Calculated properties

r2SCAN ΔSCF on r2SCAN+rVV10 geometries gives an F atom (bonded to C; one of 6 alike) of intact adsorbed hexafluoroacetylacetone (enol) on hydroxyl-terminated hexagonal La2O3(0001) with a surface OH density of 10.0 nm⁻² (adsorbed at a surface density of 0.83 × 10¹⁴ per cm²) (remark: not checked against measurements; one of several forms of this termination; the surface is metastable, as it has a lower form; a bond of the surface opens; a little less sure, as it converged slowly) a core-level F 1s binding-energy shift relative to F bonded to C in gaseous Hhfac, a mean over 6 such atoms of -2.44 eV and a final-state (screening) part of the F 1s shift (relative to F bonded to C in gaseous Hhfac, a mean over 6 such atoms) of -0.87 eV.